DFT results

When the reaction C6H6O3P* + H* → PhPO3H2 at a full inhibitor layer of phenylphosphonic acid (bound by PhPO3H2 + OH* → PC6H6O3* + H2O; 3.4 per nm²) on amorphous SiO₂ surface bearing 4.1 OH groups per nm² (1.45 nm² supercell) is calculated with r2SCAN+rVV10 (remark: one patch of a glass that a learned potential made; the slab has a lower form), the O-Si distance of the bond formed in the reaction, in the product geometry is 1.68 Å.